Simulation summary

According to HSE06, the W–Mg complex (W_{Hf}–Mg_{Hf}) in ordered Hf0.5Zr0.5O2 (#7) (polar orthorhombic phase, Hf and Zr in alternate (001) planes, charge -1, spin 1/2, about C1 symmetry, nucleus: Zr with 7 O at 2.02 to 2.26 Å, 3.44 Å from the atom with the most spin) (remark: hardly checked against measurements for such a metal; the isotropic part lacks core polarization) has an anisotropic component (A∥ − A_iso)/2 of the ⁹¹Zr hyperfine tensor of 0.55 MHz. According to r2SCAN, Ag on Zn's site next to interstitial Li in wurtzite ZnO (P63mc) (charge 0, atom: Ag with 4 O at 2.16 to 2.50 Å, 1 Li at 2.51 Å and 1 Zn at 2.79 Å, part of the defect) has a ground-state Bader charge of Ag of 0.51 e. According to LAK on r2SCAN geometries, an O atom (bonded to 3 In; to 4 In without the defect; 2.58 Å from the defect) at an O vacancy holding one H (charge +1; as H on metal; the missing O was bonded to 2 In and 1 Zn; nearest metals Zn at 1.9 Å, In at 2.2 Å, In at 2.6 Å, Zn at 2.7 Å and In at 3.3 Å) in amorphous In-Zn-O with In:Zn = 5:1 (remark: such values missed their lab check; a learned potential made the glass; includes a lasting rearrangement of the glass) has a NQCC C_Q for ¹⁷O of 5.07 MHz. According to rev-vdW-DF2, the band of the bend of OH bonded to two Zn (the lower in wavenumber of 2 such; one mode per cell) at the reacting site after the step O-H* + O-SiH2(NEt2)* → (O)2SiH2* + HNEt2 (earlier: SiH2(NEt2)2 binds at O-H and loses NEt2 as HNEt2) on a-InGaZnO4 (6.9 OH/nm²) (A_cell = 1.2 nm²) (remark: not checked against measurements; one small patch, and a learned potential made the glass; the product may have lower forms) has an I_IR per cell (E ⊥ surface) of 0.0 km/mol. At the r2SCAN on HSE06 geometries level, La on Hf's site in HfO2 (Pca21) (charge +1, spin 1, about C1 symmetry, nucleus: O with 2 Hf at 2.02 to 2.13 Å, 1 O at 2.29 Å and 1 La at 2.49 Å, 2.29 Å from the atom with the most spin) (remark: a lower, rearranged state exists; the defect's images may have set the spin's place; the electron may be partly the host's own) shows a ¹⁷O quadrupole coupling constant of -5.67 MHz and a net unpaired spin inside the atomic Voronoi polyhedron of 0.365 electrons. At the level of a mean-field microkinetic model on rev-vdW-DF2 (worse than guessing on published processes), three-step thermal ALD of Ru on the Ru(0001) surface with sequential RuH2(PF3)4, O2 and NH3 exposures (doses: 10 Pa for 2 s then 100 Pa for 10 s then 100 Pa for 10 s, with 5 s purges) (remark: this model missed its lab check; unlimited, CVD-like growth from an endless supply of gas, with solid RuO2 favoured; not yet steady) shows a net areal density of Ru atoms added per cycle at 200 °C of 0.47 atoms/nm². According to r2SCAN + T-matrix, a P substitutional on In (P_{In}) in wurtzite InN (defect charge of +2) (remark: not checked against measurements; the defect's scattering is probably a little low; a charged defect's resonance can depend on the cell's size) has a lowest-lying phonon scattering resonance frequency, phase-shift derived, sharp or broad of 4.7 THz. According to TASK, C on Si's site near the interface of Al2O3 on 4H-SiC(0001) (0.6 Å into the 4H-SiC from interface 2, the C face, (000-1), of 4H-SiC against Al2O3, at a site bonded to 4 C) (remark: one site in one model; a metastable level in HSE06; includes a wider rearrangement of the stack; the same calculation in HSE06 missed its lab check) has a position of the +2/-1 charge transition level relative to the valence-band maximum of 4H-SiC of 1.12 eV, a position of the +1/0 charge transition level relative to the valence-band maximum of 4H-SiC of 1.52 eV and a position of the 0/-1 charge transition level relative to the valence-band maximum of 4H-SiC of 0.54 eV. According to HSE06 on r2SCAN+rVV10 geometries, antipolar orthorhombic (Pbca) HfO2 co-doped with 9.38 cat.% La and 9.38 cat.% V (zero stress, one Hf26La3V3O64 special quasirandom structure (SQS)) (remark: not checked against measurements; the polar phase is strongly distorted) has a top of the occupied states relative to that of the polar Pca2_1 phase, anion-aligned of 0.40 eV and a ΔE_C relative to the polar Pca21 phase (aligned at the anions) of -0.46 eV. According to r2SCAN, a Ga atom (bonded to 4 O; 3.24 Å from the defect) at an O vacancy holding two H (charge +2; as one H on metal and a hydroxyl; the missing O was bonded to 3 Ga; nearest metals Ga at 1.8 Å, Ga at 2.1 Å, Ga at 2.1 Å, Ga at 3.1 Å and Ga at 3.6 Å) in amorphous In-Ga-O with In:Ga = 1:5 (remark: such values missed their lab check; a learned potential made the glass) has a quadrupole interaction constant C_Q of the ⁷¹Ga nucleus of -14.2 MHz and an EFG asymmetry parameter η of 0.67. At the LAK on r2SCAN geometries level, an O atom (bonded to 3 In and 1 Zn; 3.19 Å from the defect) at interstitial H (charge -1; as a hydroxyl; nearest metals In at 2.5 Å, In at 2.6 Å, In at 2.8 Å, In at 2.9 Å and In at 3.3 Å) in amorphous In-Zn-O with In:Zn = 1:2 (remark: such values missed their lab check; a learned potential made the glass; metals trap two of the electrons, and in HSE06 such forms are almost never as stable as charge +1; includes a lasting rearrangement of the glass) shows a NQCC C_Q for ¹⁷O of -2.64 MHz. According to r2SCAN, an ordered alloy formed by replacing 1 out of every 8 Ga atoms with Mn in GaAs (#216) (neutral Ga7MnAs8 supercell, space group F-43m, (111)[11-2] shear, all other stress components relaxed) has a normal strain ε_n across the shear plane at γ = 1.4% of 0.0 %, a normal strain ε_n across the shear plane at γ = 3.5% of 0.0 %, a normal strain ε_n across the shear plane at γ = 7% of 0.0 %, a normal strain ε_n across the shear plane at γ = 10.5% of 0.0 %, a normal strain ε_n across the shear plane at γ = 14% of -0.1 % and a normal strain ε_n across the shear plane at γ = 17.5% of -0.1 %. At the ωB97M-V/C-PCM//B3LYP-D4 level, OH⁻ attack on a SiF3-OSi(OH)3 cluster representing SiO2 with Si–O bond rupture in aqueous medium (2 additional explicit H₂O, etchant at 1 mol L⁻¹, associative reaction path) (remark: this method missed its lab check) shows a Gibbs energy of activation at 25 °C taken as the largest increase from the reactants or any preceding minimum of 76.0 kJ/mol and a log10 of the Eyring rate constant per bond (s⁻¹) at 25 °C and 1 M etchant of -0.5. According to PBEsol on HSE06 geometries, the Mg–Hf complex (Mg_{Al}–Hf_{Al}) in theta-Al2O3 (#12) (charge -1, spin 1/2, on the Al site with 6 O at a mean 1.93 Å and the Al site with 6 O at a mean 1.93 Å, about C1 symmetry, nucleus: O with 3 Al at 1.78 to 1.83 Å, 3.18 Å from the atom with the most spin) has a ¹⁷O A_iso of -106 MHz, a uniaxial hyperfine constant b of the oxygen-17 nucleus (A∥ = a + 2b) of -8.63 MHz, a ¹⁷O quadrupole coupling constant of 3.23 MHz and a net unpaired spin inside the atomic Voronoi polyhedron of 0.078 electrons. At the PBEsol + Landauer transport level, the (111) twin boundary in MnP-type NiSi with interstitial boron (solute coverage of 0.88 nm⁻²) (remark: the same calculation in r2SCAN missed its lab check on pure metals' clean boundaries; may not be converged) shows an excess specific resistance relative to the clean boundary of 0 fΩ m², a specific resistance (resistance × area) of 1.47 fΩ m², an average electron reflection coefficient of 47.8 % and a G/A (Landauer) of 0.3245 ×10¹⁵ S/m². According to optB88-vdW//rev-vdW-DF2, the reaction Si3H8* → SiH3SiH2SiH2* + H* on Si-terminated C54-TiSi2(111) precovered with 5.9 I per nm² (1.36 nm² cell) (remark: the same calculation in rev-vdW-DF2 missed its lab check on clean surfaces' barriers; it may split as it lands; the layer has a lower arrangement that the search missed; the layer rearranges into a higher form than its reference, and a lower one may exist) has a reaction barrier measured from the adsorbed reactant of 0.76 eV. At the harmonic transition-state theory on r2SCAN+rVV10//rev-vdW-DF2 level, the reaction Al(N(CH3)2)3* → Al(N(CH3)2)2* + N(CH3)2* on Al/Sc-terminated Al3Sc(111) precovered with 3.4 N(CH3)2 per nm² (lateral cell area: 2.03 nm²) (remark: the same calculation in rev-vdW-DF2 missed its lab check on clean surfaces' barriers; the layer rearranges into a higher form than its reference, and a lower one may exist; any barrier to entering the layer is left out; may be too fast, as any rise to the separated fragments isn't counted) shows a log10 of the unblocked reaction probability per gas-surface encounter at 300 °C (no blocking by the layer) of -7.6. At the r2SCAN on r2SCAN+rVV10 geometries level, a surface Si atom (bonded to 3 Si, and to C of the adsorbate; level with the adsorbate-free surface's top heavy atom) beside reacted CH2 (turned into CH3 (with H from the slab, on Si)) on Si(111) with a full monolayer of H, one bound to each top Si atom (at a coverage of 0.87/nm²) (remark: other products may be lower) shows a ground-state Bader charge of Si of 0.88 e and a Q_Bader of Si (final state, incl. core-hole charge) of -0.74 e. At the PBE0-D3(BJ)//ωB97X-D3(BJ) level, the gas-phase dissociation CrCp(CO)(NO) → CrCp(NO) + CO (remark: not checked against measurements; a ground state's spin is unsure) shows a BDE at 0 K of 1.40 eV. According to r2SCAN+rVV10, a parallel bilayer of CdI2-type ZnBr2 on SnS2 with its upper layer shifted 1/6 of the cell's long diagonal from AbC CaB stacking (sites lettered from the bottom, anions upper-case, strained to a shared lattice, AbC AbC at 1/3) (remark: not checked against measurements) has an E − E(AbC AbC) of 37.89 meV per unit cell, a vertical distance between the nearest atomic planes of adjacent layers of 3.552 Å and an electrostatic potential of the top vacuum region relative to the bottom one of 45.6 mV. According to rev-vdW-DF2, Al(CH3)ClF on the Al/Ru-terminated (110) surface of RuAl has a change in zero-point energy upon adsorption of 0.01 eV, a q_ads (Bader) of -0.16 e, a ΔΦ (after minus before adsorption) at one adsorbate per 1.01 nm² of 0.11 eV and a highest harmonic vibrational frequency of the adsorbate of 3029 cm-1. According to r2SCAN+rVV10, the reaction O-La(iPrCp)2* + O3 → O-La(iPrCp)(iPrCpO3)* (oxidant's insertion; following O-H* + La(iPrCp)3 → O-La(iPrCp)2* + iPrCpH; the grafted La is bonded to two O and two OH of the surface) on OH-terminated α-cristobalite SiO2(101), 4.9 single SiOH/nm² (lateral cell area of 1.63 nm²) (remark: the reference surface relaxed to a lower form) has a TS bond distance C-O, shorter of the two bonds formed in the reaction of 1.71 Å, a TS bond distance C-O, longer of the two bonds formed in the reaction of 2.33 Å and a lower bound on the imaginary frequency of the transition state of 280 cm-1. According to HSE06 on r2SCAN geometries, an O atom (neighbours Zn at 1.86 Å (which has 3 O), Zn at 1.95 Å (4 O), Zn at 2.02 Å (4 O), Zn at 2.12 Å (5 O); 2.69 Å from the defect) at an O vacancy (charge +2; the missing O was bonded to 1 In and 3 Zn; nearest metals Zn at 2.2 Å, Zn at 2.4 Å, Zn at 2.4 Å, In at 2.6 Å and Zn at 3.1 Å) in amorphous In-Zn-O with In:Zn = 1:3 (remark: such values missed their lab check; a learned potential made the glass) has a NQCC C_Q for ¹⁷O of 3.44 MHz and an EFG asymmetry parameter η of 0.77. According to ωB97X-D3(BJ), the gas-phase ligand-exchange TS for ZrF4 + SiH2Cl2 → ZrHF3 + SiHCl2F (step 1 of the 2-step path with 2S+1 = 1) has a Si-F internuclear distance for the bond formed in going from reactants to products of 1.76 Å and a Mayer bond order of the Si–F bond formed in the reaction of 0.73.